First-principles data

low-density a-InGaZnO4 model with ρ = 5.53 g·cm⁻³, In atom (bonded to 5 O and 1 H; to 5 O without the defect; 2.11 Å from the defect) at an O vacancy holding two H (charge +2; as one H on metal and a hydroxyl; the missing O was bonded to 3 In and 1 Ga; nearest metals Ga at 1.9 Å, In at 2.3 Å, In at 2.4 Å, In at 2.6 Å and In at 3.5 Å) by DFT-r2SCAN (remark: such values missed their lab check, which had only other elements; a learned potential made the glass; includes a lasting rearrangement of the glass) => quadrupole coupling C_Q of ¹¹⁵In 246 MHz, field-gradient asymmetry η 0.66